formula; space group; case; theory; remark; result
In3 Sc2 Sr1; P4/mmm, No. 123; Pb substituting for In (14-fold site), 1 in 12; HSEsol; -; density of states N(E) averaged over approximately E_F ± 0.4 eV 0.507 states/eV per atom
SrSn2Te3; C2/m; (010) surface, 6.8 Å film; DFT-PBEsol; -; work function 4.88 eV
ScOI; -; sheet; DFT-HSE06; -; "unit cell dimension a 3.858 Å; unit cell dimension b 7.209 Å; geometric thickness (center to center of the outermost atoms) 6.434 Å"
(10-11)-oriented Ca3 Sn1 surface; P63/m, No. 176; 12.4 Å film; DFT-HSE06; -; work function 3.25 eV
(0 0 1)-oriented O4 Ta1 Ti1 surface; P2/c, No. 13; 5.0 Å film; DFT-r2SCAN; -; ionization potential (IP) 4.19 eV
(0 1 0)-oriented Ba2 Br2 C1 N2 surface; C2/m, No. 12; 6.9 Å film; DFT-PBEsol; -; EA 1.59 eV
(1 0 0)-oriented As1 Ir1 Te1 surface; Pmn21, No. 31; 17.7 Å film; DFT-PBEsol; -; surface energy σ 1.49 J/m^2
SrScAgSSe2; Cmcm; -; DFT-PBEsol; -; "hole conductivity effective mass (directional harmonic mean) 0.366 m0; G_Hill 32.31 GPa; Young's modulus (Voigt–Reuss–Hill average) 81.99 GPa; max. Γ phonon freq. (computed cell) 287.8 cm^-1; Poisson's ratio (Voigt–Reuss–Hill average) 0.269; longitudinal wave speed c_L in a polycrystal 4.356 km s⁻¹"
TaMo3; Fm-3m; (110) surface, 6.7 Å film; DFT-HSE06; -; calculated energy band gap 0.00 eV
V2S3; R-3c; -; HISS; -; calculated energy band gap 0.00 eV
Ga4 Nb5; P63/mcm, No. 193; In substituting for Ga (9-fold site), 1 in 16; r2SCAN+SOC; -; density of states N(E) averaged over approximately E_F ± 0.4 eV 0.455 states/eV per atom
In2 O5 Sr2; -; film with its surfaces parallel to the (100) planes, about 14 Å thick (on the ordered crystal's own axes), with Pb for the outermost Sr; DFT-HSE06; -; EA 2.44 eV
Cu2ZnSiSe2Te2; C2; -; DFT-HSE06; -; "calculated maximum gap around the Fermi energy 1.360 eV; calculated ε(lowest unoccupied) − ε(highest occupied) 1.360 eV"
(0 0 1)-oriented Cl2 H2 Mg1 O1 surface; Pnma, No. 62; 16.9 Å film; MACE-MPA-0+D3(BJ) (machine-learned potential); -; surface energy σ 1.10 J/m^2
V-phase Sc2AlSi2; -; Cd substituting for Al, 1 in 6; DFT-r2SCAN; -; density of states N(E) averaged over approximately E_F ± 0.4 eV 0.333 states/eV per atom
Cr5 W4; I4/mmm, No. 139; neutral Cr vacancy (14-fold site), 27-atom cell, Cr-rich; DFT-HSE06; doubtful: it includes the strain energy of another functional's geometry; formation enthalpy 2.60 eV
(1 0 0)-oriented C6 Mo2 Ti3 W1 surface; C2/m, No. 12; 13.7 Å film; DFT-PBEsol; -; density of states N(E) averaged over approximately E_F ± 0.2 eV 0.400 states/eV per atom
Ca2 Mg9 Sr1; R-3m, No. 166; neutral Mg vacancy (site 3 of 3), 48-atom cell, from the pure elements; SG4; doubtful: it includes the strain energy of another functional's geometry; formation enthalpy 0.97 eV
(1 0 0)-oriented Ir1 S1 Sb1 surface; Pca21, No. 29; 6.0 Å film; evGW0@PBEsol; -; calculated energy band gap 0.95 eV
(1 1 0)-oriented Ag1 Au1 Zr4 surface; P4/mmm, No. 123; 4.6 Å film; DFT-HSE06; -; work function 4.01 eV
(11-20)-oriented Al2 Ga3 P3 Sb2 surface; R3m, No. 160; 6.1 Å film; MACE-MPA-0 (machine-learned potential); -; surface energy σ 0.52 J/m^2
Fe1 Ge1 Mn1 N1 V1; Fmmm, No. 69; -; SevenNet-0 (machine-learned potential); -; max. Γ phonon freq. (computed cell) 491.4 cm^-1
(0 1 0)-oriented Ba2 In1 Pt2 surface; C2/c, No. 15; 9.3 Å film; DFT-HSE06; doubtful: it includes the strain energy of another functional's geometry; surface energy σ 0.75 J/m^2
CoPt4Zn; P4/mmm; -; PET-OMat-S (machine-learned potential); -; heat of formation -0.25 eV per atom